Compound & Space group & System & Method & Remark & Result \\
\hline
aqueous [Ti(C2O4)(OH)3(H2O)]⁻ & - & octahedral, singlet, ligand bound by 2 carboxyl O; ligand, in any protonation state: oxalate & ωB97M-V/SMD//B3LYP-D4 with 12 explicit outer waters & - & total IAO charge of the explicit outer hydration shell -0.12 e \\
TiSi2 & Fddd & V_Ti-V_Si divacancy, a < b < c & PBEsol + transition-state theory with r²SCAN vibrations & the same calculation in r2SCAN missed its lab check on diffusion in compounds; a lower path may exist & log10(D_defect,a / cm² s⁻¹) at 300 °C -15.4 \\
Al/Ta co-doped tetragonal HfO2 (P42/nmc) with 6.25% Al and 6.25% Ta on the cation sites & - & stress-free, Hf28Al2Ta2O64 SQS supercell, one configuration & r²SCAN+rVV10 & the tetragonal cell is distorted, and is tetragonal only on average & cell volume normalised by the number of cation sites 33.21 Å³ \\
aqueous equilibrium [Zn(H2O)6]²⁺ + C10H12N2O8⁴⁻ ⇌ [Zn(C10H12N2O8)]²⁻ + 6 H2O & - & ligand, in any protonation state: ethylenediaminetetraacetate & PBE0-D3(BJ)/SMD//B3LYP-D4 with no outer waters & the same calculation in ωB97M-V/SMD missed its lab check; the method's mean absolute error on like measurements is 8.8 log units & common logarithm of the equilibrium binding constant at 25 °C 45.8 \\
Al3Nb & I4/mmm & V_Al-V_Nb divacancy, D0_22 structure & DFT-r2SCAN & not checked against measurements; a lower path may exist; uses lower magnetic states in which it wasn't relaxed & in-plane migration volume ΔV_m (basal plane) 2.2 Å³; Vineyard attempt frequency in the basal plane 79 THz; absolute value of the imaginary vibrational frequency at the transition state for diffusion within the basal plane 2.9 THz \\
low-density non-crystalline InGaZnO4 (mass density 4.75 g/cm³) & - & O atom (bonded to 1 Ga and 2 Zn; 3.68 Å from the defect) at an O vacancy (charge 0; the missing O was bonded to 2 Ga and 1 Zn; nearest metals Ga at 2.1 Å, Ga at 2.4 Å, Zn at 2.6 Å, In at 3.6 Å and In at 3.6 Å) & HSE06 on r²SCAN geometries & such values missed their lab check; a learned potential made the glass & ¹⁷O quadrupole coupling constant (C_Q) 5.02 MHz \\
amorphous Ga-Zn oxide (Ga:Zn = 5:1) & - & Ga atom (bonded to 5 O at 1.88 to 1.97 Å), defect-free, quenched sample 1 & DFT-r2SCAN & such values missed their lab check; a learned potential made the glass & ⁷¹Ga C_Q 11.3 MHz; electric field gradient asymmetry parameter 0.84 \\
freestanding ZrO2 membrane with (110) faces and 8 cation layers, derived from the polar oIII polymorph (Pca2_1) & - & polar c axis, coverage of 2 H2O per 37 Å² on each face & r²SCAN+rVV10 & this method missed its lab check & surface energy (mean of both faces, relative to the crystal and free H2O at 0 K) 0.20 J/m2; [E(slab + n H2O) − E(bare slab) − n E(H2O)]/n -1.957 eV \\
yttrium aluminum garnet (Y3Al5O12) & - & Ta_{Al}, Wyckoff 16a site, 6-fold coordinated by O, mean neighbour distance 1.92 Å & DFT-r2SCAN & the spin is unsure & unpaired electron count at charge +2 0.0; unpaired electron count at charge +1 1; unpaired electron count at charge -1 1; m_loc(Ta), q = +1, PAW-sphere projection 0.72 μB; m_loc(Ta), q = -1, PAW-sphere projection 0.63 μB \\
gas-phase reaction AlCl → Al + Cl & - & - & a collision-limit estimate on r²SCAN-D4//PBE0-D3(BJ) with Lindemann falloff & not checked against measurements & log10 of the upper-bound first-order rate constant (s⁻¹) at 300 °C under 100 Pa of N2 -38.5 \\
amorphous indium gallium zinc oxide with an atomic ratio of In:Ga:Zn = 3:1:2 & - & O atom (neighbours Zn at 1.89 Å (which has 4 O), In at 2.06 Å (6 O), In at 2.11 Å (5 O)), pristine structure from quench run 1, 1 eV line broadening, absolute energy scale set by the measured peak of ZnO & LAK with a full core hole on r²SCAN geometries & such values missed their lab check; a learned potential made the glass & oxygen K-edge XAS onset (0.25 Mb cross-section threshold) 531.29 eV; centroid energy of the O K-edge absorption spectrum between 528 and 548 eV 538.52 eV; O K-edge NEXAFS peak position (1st of 2) 533.9 eV; O K-edge NEXAFS peak energy (2nd peak out of 2) 537.3 eV \\
atomistic model 2 of the all-amorphous SiO2-on-InGaZnO4 stack & - & In atom (bonded to 5 O at 2.03 to 2.34 Å; 2.4 Å from the defect's centre; 1.4 Å into the amorphous InGaZnO4 from the interface) at an O vacancy (charge +2; 0.4 Å into the amorphous SiO2 from the interface) in a stack & DFT-HSE06 & one small model of the interface; includes a wider rearrangement of the stack & net charge on In from ground-state IAO population analysis 1.28 e \\
HfCo3B2 & P6/mmm & r2SCAN structure & PBEsol + Boltzmann transport with a constant relaxation time & the same calculation in r2SCAN missed its lab check on Hall coefficients for a constant mean free path; the lattice has imaginary phonons at 295 K in one or more functionals; so anisotropic that a polycrystal's value can lie far from the mean & initial slope dρ_H/dB of the ordinary Hall resistivity for B ∥ a at 295 K (negative if electron-like) 1.06 ×10⁻¹⁰ m³/C; initial slope dρ_H/dB of the ordinary Hall resistivity at 295 K for B ∥ c (negative if electron-like) -3.69 ×10⁻¹⁰ m³/C; direction-averaged initial slope dρ_H/dB of the ordinary Hall resistivity at 295 K (negative if electron-like) -0.518 ×10⁻¹⁰ m³/C \\
bare Ru(0001) & - & band of the N-N stretch of NH2 bonded to N and Ru (mixed with the skeletal bend at Ru bonded to N and 9 Ru; one mode per cell) at the reacting site after the step N2H4 → NHNH2* + H* (N2H4 dissociates at a bond to H), 1.0 nm² cell & r²SCAN+rVV10 & such values missed their lab check in r2SCAN+rVV10; the product may have lower forms & harmonic vibrational wavenumber ν̃ 916 1/cm; harmonic frequency of the deuterated isotopologue (D replacing H) 903 1/cm \\
the gas-phase ion-pair formation e⁻ + GeCl(OH) → Ge(OH)⁺ + Cl⁻ + e⁻ & - & - & CCSD(T)//ωB97X-D3(BJ) & not checked against measurements & thermodynamic threshold (T = 0 K) 7.60 eV \\
gas-phase proton-transfer reaction SiHCl3 + (CH3)2NNH2 → SiHCl2NHN(CH3)2 + HCl & - & - & r²SCAN-D4//ωB97X-D3(BJ) & - & Δ_rH(298 K) 16.8 kJ/mol \\
V_Si near the fully strained Si0.75Ge0.25/Si(001) heterointerface & - & 4.8 Å inside the Si0.75Ge0.25 layer from interface no. 1, 4-fold Si coordination & TASK & one site in one model; one charge is only metastable; the defect moves or rebonds away from this site; the same calculation in HSE06 missed its lab check & defect transition level (+2/+1) above E_V of Si0.75Ge0.25 -0.29 eV \\
freestanding HfO2 membrane with (011) faces and 8 cation layers, derived from the polar oIII polymorph (Pca2_1) & - & c as the polar axis, biaxial strain of -1.5%, no adsorbates, positive and negative faces defined by the unrelaxed slab's polarization & LDA on r²SCAN+rVV10 geometries & not checked against measurements & energy of the corresponding bulk at the same strain with respect to unstrained monoclinic (P21/c) bulk 48.5 meV per cation \\
Si0.5Ge0.5(100) with each Si–Ge dimer capped by OH at Si and H at Ge, alternating sides along the row & - & etch step (*Ge)(*GeH)(*Si)Si(OH) + HF(g) + HF(g) → (*Ge)(*Si)SiF(OH) + *GeH2 + HF(g) (HF breaking the Si-Ge dimer bond, with a second HF as the proton's relay), target Si bound before the step to O at 1.66 Å, another Si at 2.36 Å and two Ge neighbours at 2.40 and 2.46 Å, 2.46 Å bond severed, in-plane cell area 1.22 nm² & HSE06-D3(BJ)//r²SCAN+rVV10 with a ωB97M-V cluster correction & not checked against measurements; one random arrangement of the alloy & combined adsorption energy E_ads of both molecules in the pre-reaction complex (negative if favourable) -1.09 eV; ΔE_rxn with reactants and products at infinite separation -1.49 eV; energy change on forming the adsorbed products from the separated reactants -1.94 eV; desorption energy E_des of the volatile product 0.45 eV \\
dissociation of C2H3F into C2H3 and F in the gas phase & - & parent molecule: fluoroethylene & ωB97M-V//ωB97X-D3(BJ) & not checked against measurements & ΔE_diss(0 K) 5.36 eV \\
gas-phase oxidative addition Rh(C2H4)(acac) + CH3CH2I → Rh(C2H4)(C2H5)(acac)I & - & acac: acetylacetonate & PBE0-D3(BJ)//ωB97X-D3(BJ) & the same calculation in ωB97M-V missed its lab check on transition metals' reaction enthalpies & Δ_rH(298 K) -145.8 kJ/mol \\
tetragonal P42/nmc Hf0.5Zr0.5O2 with Ga substituting 18.8% of the cation sites and charge-compensating vacancies on 4.69% of the O sites & - & stress-free, Hf13Zr13Ga6O61 SQS supercell, one configuration & DFT-PBEsol & not checked against measurements; the tetragonal cell is distorted, and is tetragonal only on average & mean electronic dielectric constant 5.06 \\
native oxide of molybdenum, modeled as amorphous MoO3 with 4.1 OH per nm² & - & reaction O-H* + MoCl5 → O-MoCl4* + HCl at a full inhibitor layer of butanethiol (bound by BuSH + OH* → C4H9S* + H2O; 4.1 per nm²), less one molecule per cell,, 1.46 nm² supercell, gas pressure 10 Pa & transition-state theory on optB88-vdW//r²SCAN+rVV10 & not checked against measurements; from a constrained structure, not a true saddle; one patch of a glass that a learned potential made; the products lie above the transition state; with estimated vibrations & common logarithm of the net per-site reaction rate in s⁻¹ at 250 °C, competition from other reactions ignored 4.1; common logarithm of the net per-site reaction rate in s⁻¹ at 400 °C, competition from other reactions ignored 3.8; common logarithm of the net per-site reaction rate in s⁻¹ at 550 °C, competition from other reactions ignored 3.2 \\
wurtzite GaN & P63mc & interstitial Ge, in the lowest form on its migration path & DFT-HSE06 & a rival form or path lies close; not checked against measurements & lowest principal value of the force dipole tensor at defect charge q = +2, Fermi level at the top of the valence band (positive when it dilates the crystal) 17.1 eV; intermediate principal value of the elastic dipole tensor (positive = expansive) for charge state +2, Fermi level at the VBM 23.6 eV; P_max(q = +2, E_F = E_VBM), largest eigenvalue of the elastic dipole tensor (positive = expansion) 35.7 eV \\